DFT results

amorphous In-Ga-Zn-O (In:Ga:Zn = 1:4:1), Ga atom (bonded to 4 O at 1.80 to 1.88 Å), defect-free, quenched sample 2 / r²SCAN with semicore states (remark: such values missed their lab check; a learned potential made the glass; the sign means little, as η is near 1) / nuclear quadrupole coupling constant C_Q of ⁷¹Ga: 15.3 MHz
amorphous In-Ga-Zn-O (In:Ga:Zn = 2:2:1), Ga atom (bonded to 4 O; 2.86 Å from the defect) at interstitial H (charge +1; as a hydroxyl; nearest metals Zn at 2.3 Å, Zn at 2.5 Å, In at 2.7 Å, Ga at 2.9 Å and Ga at 3.0 Å) / HSE06 on r²SCAN geometries (remark: such values missed their lab check; a learned potential made the glass; includes a lasting rearrangement of the glass) / nuclear quadrupole coupling constant C_Q of ⁷¹Ga: 22.3 MHz
reduced-density amorphous InGaZnO₄ (ρ = 5.53 g cm⁻³), Ga atom (bonded to 4 O; 4.00 Å from the defect) at interstitial H (charge +1; as a hydroxyl; nearest metals Ga at 2.4 Å, In at 2.7 Å, Ga at 2.8 Å, Zn at 2.9 Å and Ga at 2.9 Å) / r2SCAN (remark: such values missed their lab check; a learned potential made the glass) / nuclear quadrupole coupling constant C_Q of ⁷¹Ga: 12.9 MHz / EFG asymmetry parameter η: 0.73
amorphous In-Ga oxide (In:Ga = 1:5), Ga atom (bonded to 4 O; 3.39 Å from the defect) at an O vacancy holding one H (charge -1; as H on metal; the missing O was bonded to 1 In and 2 Ga; nearest metals Ga at 1.9 Å, In at 2.0 Å, Ga at 2.4 Å, Ga at 3.4 Å and Ga at 3.6 Å) / HSE06 on r²SCAN geometries (remark: such values missed their lab check; a learned potential made the glass; metals trap two of the electrons, and in HSE06 such forms are almost never as stable as charge +1) / nuclear quadrupole coupling constant C_Q of ⁷¹Ga: 19.9 MHz